formula	symmetry	system	functional	remark	result
bare Mo(110)	-	band of the antisymmetric W-C stretch of C bonded to O and W (one mode per cell) at the reacting site after the step W(CO)6 → W(CO)5* + CO*, 1.1 nm² cell	PBEsol	the product may have lower forms	average length of the stretching bonds 2.025 Å
surface-hydroxylated m-HfO₂(-111) (2.3 OH_t and 2.3 OH_br per nm²)	-	N atom (in C2CoNO3; bonded to O and Co) of the adsorbed product of the step Co(CO)3(NO) → Co(CO)2(NO)* + CO, θ = 0.76 nm⁻²	PBEsol ΔSCF on r2SCAN+rVV10 geometries	not checked against measurements; the product may have lower forms; less sure, as electrons probably drifted into a level that the hole pulls down	binding-energy shift ΔEb of the N 1s photoemission peak, taking N attached to both O and Co in gas-phase Co(CO)₃(NO) as zero -1.88 eV
sigma-5 (310)[001] symmetric tilt grain boundary in fcc Ir with In impurity	-	Ir substitutional site, 2.9 Å off the boundary plane, 1 solute/0.94 nm²	r2SCAN	this method missed its lab check	impurity segregation energy with respect to the substitutional position in bulk Ir (negative = attractive) 0.05 eV
a free-standing (10-10) film of 6 cation layers cut from wurtzite (P63mc) GaN	-	2×1 cell, bare	r2SCAN+rVV10	not checked against measurements	mean surface M–(μ_3-N) bond distance 1.86 Å; mean net Bader charge of surface N coordinated to 3 metal atoms -1.54 e; mean surface M–(μ_4-N) bond distance 1.94 Å; mean net Bader charge of surface N coordinated to 4 metal atoms -1.59 e
Si(110) terminated with one F per outermost Si atom	-	etch step (*Si)SiF3 + Cl(g) → *Si• + SiClF3(g) (Cl• breaking the last Si-Si back bond; once the site has reacted with 2 F2), 1.25 nm² slab cell	transition-state theory on HSE06-D3(BJ)//r2SCAN+rVV10	this method missed its lab check on barriers; a barrierless path may exist; semilocal DFT tends to lower or remove radicals' barriers	log10 of the rate constant (s⁻¹) from the adsorbed state at 25 °C 4.2
Sb-site-doped GaSb (F-43m) with 2.7×10²⁰ C atoms per cm³ (1.56% of that sublattice)	-	ordered doping with neutral centers, lattice parameters constrained to undoped r2SCAN+rVV10 values, excluding spin-orbit coupling	LAK on r2SCAN geometries	not checked against measurements	Fermi level position below the valence band maximum 0.155 eV; energy difference between the conduction band edge and the Fermi level (Ec − EF) 0.799 eV
zinc blende GaN with Be on 4.17% of the cation sites and Sn on 4.17% of the cation sites	-	stress-free, one quasi-random Ga44Be2Sn2N48 cell	r2SCAN+rVV10	-	ECN(N) 4.0; average bond distance of N to its bonded neighbors 1.942 Å
O vacancy complexed with 2 H near the Al₂O₃/As-terminated In₀.₅Ga₀.₅As(001) heterointerface	-	1.0 Å from the upper As-terminated (001) face of In₀.₅Ga₀.₅As, interface 1, into amorphous Al₂O₃	TASK	one site in one model; includes a wider rearrangement of the stack; the same calculation in HSE06 missed its lab check	thermodynamic charge transition level ε(0/-2) referenced to the In₀.₅Ga₀.₅As valence band maximum 0.66 eV
In-Ga-Zn oxide (amorphous, 10:1:1 metal atomic ratio)	-	O atom (neighbours Ga at 1.85 Å (which has 4 O), Zn at 2.07 Å (5 O), In at 2.12 Å (4 O); 3.01 Å from the defect) at an O vacancy (charge 0; the missing O was bonded to 3 In and 1 Ga; nearest metals Ga at 1.7 Å, In at 1.9 Å, In at 2.4 Å, In at 2.9 Å and In at 3.5 Å)	LAK ΔSCF on r2SCAN geometries	not checked against measurements; a learned potential made the glass	O 1s chemical shift in binding energy, referenced to the average of all O sites in the defect-free film 0.47 eV
gaseous ZnH(NH2)	-	name: amidohydridozinc	binary-encounter-Bethe (BEB) theory on G0W0 levels//ωB97X-D3(BJ)	not checked against measurements	total ionisation cross section σ_ion for 10 eV electrons 0.0869 Å²; total ionisation cross section σ_ion for 12 eV electrons 0.395 Å²; total ionisation cross section σ_ion for 15 eV electrons 1.14 Å²; total ionisation cross section σ_ion for 20 eV electrons 2.40 Å²; total ionisation cross section σ_ion for 30 eV electrons 4.19 Å²; total ionisation cross section σ_ion for 50 eV electrons 5.77 Å²
wurtzite ZnO with Be on 8.33% of the cation sites	-	(0001) film at -1% biaxial strain, one quasi-random Zn44Be4O48 cell, uniform polarization reversal through the layered hexagonal structure	r2SCAN+rVV10	not checked against measurements	ΔEsw (switching barrier) 292.8 meV per formula unit; reaction energy of polarization switching, E_final − E_initial, without dopant rearrangement 0.0 meV per formula unit; spontaneous polarization Ps (half the switched charge along c) 92.3 μC/cm2
antipolar orthorhombic (Pbca) ZrO2 with Ba on 6.25% of the cation sites and compensating vacancies on 3.12% of the O sites	-	clamped to the polar phase's (111) plane at +2% biaxial strain, in its own lowest orientation, one quasi-random Zr30Ba2O62 cell	LDA	not checked against measurements; the polar phase is strongly distorted	energy difference from the polar Pca2_1 film, E − E_film(Pca2_1) -0.7 meV per formula unit
heavily Mg-doped InAlP₂ (P-4m2) with 3.12% substitution on the Al sublattice (3.4×10²⁰ cm⁻³)	-	ordered alloy, neutral dopants in a periodic supercell, undoped r2SCAN lattice parameters, without SOC	LAK on r2SCAN geometries	the same calculation in HSE06 missed its lab check	m*_opt along c (rigid-band model of the undoped host at the same hole density) 0.749 m0; rigid-band in-plane (⊥ c) optical effective mass of the undoped host at the same hole density 0.591 m0
adsorbate-free β-Si₃N₄(0001)	-	surface N atom (bonded to H and 2 Si; 0.3 Å below the adsorbate-free surface's top heavy atom) beside reacted Ta(NMe2)5 (split into C8H23N4Ta (on N and Si), H (on N) and C2H6N (on Si)), θ = 0.67 nm⁻²	r2SCAN+rVV10	the surface is metastable, as it has a lower form; other products may be lower	d(N–H) 1.01 Å; length of the shortest nitrogen–silicon bond 1.69 Å; d_max(N–Si) 1.73 Å
SiBr₂* → SiBr* + Br* on the Mo/Si-terminated (110) surface of tetragonal MoSi₂	-	-	harmonic transition-state theory on optB88-vdW//rev-vdW-DF2	the same calculation in rev-vdW-DF2 missed its lab check on barriers	log₁₀ of the forward rate constant kf (s⁻¹) at 200 °C 8.3; log₁₀ of the forward rate constant kf (s⁻¹) at 300 °C 9.1; log₁₀ of the forward rate constant kf (s⁻¹) at 400 °C 9.6; log10(k_rev/s⁻¹) at 300 °C, per site at unit coverages 8.0; log10 of the reaction probability per incident gas molecule at 300 °C 0.0
amorphous In-Ga-Zn oxide (In:Ga:Zn = 1:1:2)	-	O atom (neighbours Ga at 1.82 Å (which has 4 O), Zn at 1.93 Å (4 O), In at 2.17 Å (4 O); 3.04 Å from the defect) at an O vacancy holding one H (charge 0; as H on metal; the missing O was bonded to 1 In and 2 Zn; nearest metals Zn at 1.7 Å, Zn at 2.0 Å, In at 2.3 Å, Zn at 3.0 Å and Zn at 3.1 Å)	HSE06 on r2SCAN geometries	not checked against measurements; a learned potential made the glass; this form is never the stable one in HSE06	contact hyperfine parameter for O-17 -97.0 MHz; principal ¹⁷O hyperfine coupling constant of smallest magnitude -76.0 MHz; principal ¹⁷O HFCC (middle in magnitude) -76.0 MHz; ¹⁷O hyperfine principal value (largest in magnitude) -139 MHz
monoclinic ZrO₂	-	Hf_Zr-Oᵢ pair, -1 charge state, S = 1/2, symmetry close to C1	r2SCAN on HSE06 geometries	this charge is never the stable one	total spin population on the Hf atoms -0.01 electrons; total spin population on the O atoms 1.04 electrons; total spin population on the Zr atoms -0.04 electrons
bare tetragonal SrTiO3(001), SrO-ended	-	ordered monolayer of the amine C4H11N (R-NH2 → RNH2*, R = butyl), 4.95 molecules per square nanometre, with 3 in the computational cell	BEEF-vdW on rev-vdW-DF2 geometries	not checked against measurements	reaction energy per molecule relative to the uncoated surface and gas-phase molecules (negative = favorable) -0.78 eV
reconstructed variant of F-bearing amorphous SiO₂	-	one impact of a neutral 25 eV Kr atom, normal incidence, aimed 0.1 Å from the highest Si atom, on a line passing 0.89 Å from an F 0.8 Å above the top and 0.10 Å from an Si 0.4 Å below the top, slab at 0 K, depths below the host's highest atom, negative above it	r2SCAN molecular dynamics	one trajectory, not a mean; a learned potential made the glass	projectile dNN (t = 57.6 fs) 1.96 Å; projectile dNN (t = 97.9 fs) 3.00 Å; projectile dNN (t = 139.5 fs) 2.61 Å; projectile dNN (t = 179.7 fs) 3.04 Å; projectile dNN (t = 263.7 fs) 3.35 Å; projectile dNN (t = 305.7 fs) 3.60 Å
Si-O bond breaking by acid hydrolysis (H₃O⁺, aqueous) in the Si(OH)₂F-OSi(OH)₃ cluster model of SiO₂	-	no extra explicit H2O, [etchant] = 1 M, associative mechanism	ωB97M-V/SMD//B3LYP-D4	this method missed its lab check; with so few waters the barrier may be far off	ΔG‡ at 25 °C (maximum rise in G from the reactants or any prior minimum) 92.1 kJ mol⁻¹; base-10 logarithm of the per-bond Eyring rate in s⁻¹ at 25 °C and an etchant concentration of 1 mol L⁻¹ -3.3; dilute-limit log k at 25 °C (k = second-order Eyring rate constant per bond in M⁻¹ s⁻¹) -2.2
an O vacancy near the interface of SiO2 on 4H-SiC(11-20)	-	5.0 Å into the amorphous SiO2 from interface 1, total charge 0, reaction: Si-Si + H2 → Si-H + H-Si	r2SCAN	one path at one site in one model; only H's modes are counted; not checked against measurements	ΔZPE of the forward barrier for H 0.034 eV; ZPE correction to Ea,fwd with D in place of H 0.024 eV; ZPE(transition state) − ZPE(final state) for hydrogen -0.114 eV; ΔE_ZPE,rev (D) -0.080 eV; zero-point energy contribution to ΔE of reaction, with hydrogen 0.148 eV; ZPE correction to ΔE_rxn with D in place of H 0.104 eV
sinoite (Si₂N₂O)	-	Co_Si, charge -1, spin 2, about C1 symmetry, nucleus: O with 1 Si at 1.59 Å and 1 Co at 1.79 Å, 1.79 Å from the atom with the most spin	DD-PBE0 on HSE06 geometries	-	¹⁷O isotropic hyperfine coupling constant -20.5 MHz; anisotropic ¹⁷O hyperfine coupling constant b (A∥ = a + 2b) -2.75 MHz; nuclear quadrupole coupling constant of ¹⁷O -3.25 MHz; spin density integrated over the atom's Voronoi cell 0.178 electrons
zero-bias MIM junction of FE Hf₀.₅Zr₀.₅O₂(001) (Pca2_1) with W(110) on both sides	-	8 cation planes thick, ordered alloy, bcc W strained to fit the film, abrupt single-domain model, polarization counted from cubic fluorite, with 1/2 O removed for each outermost cation at its top interface, at the bottom electrode	LDA on r2SCAN+rVV10 geometries	the same calculation in r2SCAN+rVV10 missed its lab check; includes any change in the interface's bonding	electron barrier with polarization pointing away from the electrode minus that with it pointing toward the electrode -0.52 eV
Ru substituting for Ni at the coincidence interface of NiAl(110) with bcc Ta(110)	-	one solute atom per 0.70 nm², matched at 2:3 surface cells, rotated by 0°, Ta strained by 0.1% and 0.1%	PBEsol	the same calculation in r2SCAN missed its lab check; an idealized interface, with no sites tried inside the Ta; the conductor would break within itself first	ΔW_sep per solute atom (Rice-Wang), solute on the NiAl fracture surface, negative for embrittlement 0.24 eV
monoclinic BiSbTe₃	P2/m, no. 10	Siᵢ, chemically ordered alloy	r2SCAN+rVV10	-	nearest-neighbour distance dNN of Si (neighbour: Te), charge +4 2.49 Å; nearest-neighbour distance dNN of Si (neighbour: Te), charge +2 2.86 Å
amorphous Ga-Zn oxide (Ga:Zn = 5:1)	-	Zn atom (bonded to 4 O; 3.81 Å from the defect) at an O vacancy (charge +2; the missing O was bonded to 3 Ga; nearest metals Ga at 2.0 Å, Ga at 2.2 Å, Ga at 2.2 Å, Ga at 3.1 Å and Ga at 3.6 Å)	r2SCAN	such values missed their lab check; a learned potential made the glass	C_Q(⁶⁷Zn) 46.2 MHz; EFG asymmetry parameter η 0.34
indiffusion of atomic hydrogen at the cobalt/silicon-terminated CoSi₂(110) surface	-	9.9 H atoms per nm² adsorbed (8 per cell), weakest-bound atom only, from the most stable surface site to the most stable site no deeper than 2.15 Å, remaining H left on the surface, over-the-barrier only	BEEF-vdW + harmonic transition-state theory on rescaled rev-vdW-DF2 geometries and vibrations	not checked against measurements; metastable, as a structure with another adatom moved lies lower; rough, as the saddle is mainly a motion of other atoms; the saddle leads to a state with another adatom moved	decadic logarithm of the 200 °C rate coefficient in s⁻¹ -1.0; decadic logarithm of the 300 °C rate coefficient in s⁻¹ 1.5; decadic logarithm of the 400 °C rate coefficient in s⁻¹ 3.2
amorphous indium-zinc oxide (1:1 In:Zn)	-	O atom (neighbours Zn at 1.86 Å (which has 3 O), In at 2.06 Å (5 O), In at 2.22 Å (6 O); 3.01 Å from the defect) at an O vacancy with one H 2.7 Å away (charge 0; as H on metal; the missing O was bonded to 2 In and 1 Zn; the metals nearest to the vacant site are In at 1.7 Å, Zn at 2.1 Å, In at 2.2 Å, In at 3.1 Å and Zn at 3.7 Å)	r2SCAN	not checked against measurements; a learned potential made the glass; this form is never the stable one in HSE06	contact hyperfine parameter for O-17 -13.1 MHz; principal ¹⁷O hyperfine coupling constant of smallest magnitude -7.3 MHz; principal ¹⁷O HFCC (middle in magnitude) -7.3 MHz; ¹⁷O hyperfine principal value (largest in magnitude) -24.8 MHz
GaSb	-	Y_Ga, 1×10²⁰ cm⁻³ neutral defects, yttrium relaxed off-site into a vacancy–interstitial-like configuration	r2SCAN + T-matrix and Boltzmann transport	this method missed its lab check	mean defect-induced phonon scattering rate at 0.5 THz 0.38 ns⁻¹; mean defect-induced phonon scattering rate at 1 THz 29 ns⁻¹; mean defect-induced phonon scattering rate at 1.5 THz 93 ns⁻¹; mean defect-induced phonon scattering rate at 2 THz 110 ns⁻¹; mean defect-induced phonon scattering rate at 3 THz 77 ns⁻¹
single Li atom on unsupported pristine trigonal-prismatic (1H) monolayer WSe₂ at 6% equibiaxial tensile strain	-	-	HSE06+rVV10 on r2SCAN+rVV10 geometries	not checked against measurements	activation energy for penetration of the sheet from the site where it lands 1.99 eV
amorphous indium-gallium oxide (3:1 In:Ga)	-	O atom (bonded to 2 In and 1 Ga; to 3 In and 1 Ga without the defect; 2.64 Å from the defect) at interstitial H (charge +1; as a hydroxyl; nearest metals In at 2.6 Å, In at 2.6 Å, In at 2.6 Å, In at 2.8 Å and In at 3.2 Å)	r2SCAN	not checked against measurements; a learned potential made the glass; includes a lasting rearrangement of the glass; without the cell's charged background, about 0.2 eV higher per unit of positive charge; with the core hole its sign may differ	initial-state O 1s binding energy relative to the average for oxygen in the defect-free film -0.34 eV; initial-state chemical shift of the O 1s XPS binding energy from the same atom's defect-free value -0.12 eV
monolayer GaS on a polar monolayer of CuGaP2Se6	-	√3×√3 on 1×1 cells, rotated by 30°, the polar layer strained to fit, the polar layer's dipole towards GaS, which lies on its side with the Cu	rev-vdW-DF2	not checked against measurements	electrostatic potential difference (top vacuum minus bottom vacuum) 0.239 V